| Crystal | Space group | Theory | Result |
|---|---|---|---|
| CdP4 (cadmium phosphide) | P2_1/c, monoclinic | r2SCAN+rVV10 | bulk modulus 68 GPa |
| intermetallic La2NiGaSn5 | Amm2, orthorhombic | DFT-r2SCAN | energy of formation -0.55 eV per atom |
| SrSi6 (strontium silicide) | Cmcm, orthorhombic | r2SCAN with the coupling to phonons | Sommerfeld coefficient γ in r2SCAN, with any correction for spin-orbit coupling 6.25 mJ/(mol K²) |
| ordered Zr0.75Ti0.25N | R-3m, rhombohedral | isotropic Eliashberg theory in PBEsol | superconducting temperature by isotropic Eliashberg theory 8.6 K |